Computed values

Ca2MoO5 (C2) (gap: HSE06, wavelength: 589, thickness: 500) was studied in r2SCAN with independent particles and HSE06's gap, at long wavelengths, where its zero-frequency IPA refractive index n(0) equals 1.96 and its IPA birefringence Δn(0) in the static limit equals 0.141.

orthorhombic Ag2GeO3 (No. 19) (gap: HSE06, wavelength: 589, thickness: 500) was studied in r2SCAN with independent particles and HSE06's gap, at long wavelengths, where its zero-frequency IPA refractive index n(0) equals 2.19 and its IPA birefringence Δn(0) in the static limit equals 0.077.

Within r2SCAN with independent particles and HSE06's gap, at long wavelengths, ilmenite-type MnGeO3 (No. 148) (gap: HSE06, wavelength: 589, thickness: 500) is found to have a zero-frequency IPA refractive index n(0) of 1.94 and an IPA birefringence Δn(0) in the static limit of 0.021. Measurements on MnGeO3 (orthopyroxene (enstatite type), Pbca) find a refractive index of 1.833 (single crystal, at 589 nm, middle principal value).

orthorhombic HgZn3Te4 (No. 31) (gap: HSE06, wavelength: 589, thickness: 500) was studied in r2SCAN with independent particles and HSE06's gap, at long wavelengths, where its zero-frequency IPA refractive index n(0) equals 2.83 and its IPA birefringence Δn(0) in the static limit equals 0.035.

Within r2SCAN with independent particles and HSE06's gap, at long wavelengths, chalcopyrite AgInS2 (gap: HSE06, wavelength: 589, thickness: 500) is found to have a zero-frequency IPA refractive index n(0) of 2.47 and an IPA birefringence Δn(0) in the static limit of 0.024. When it is measured, the refractive index is 2.5 (chalcopyrite).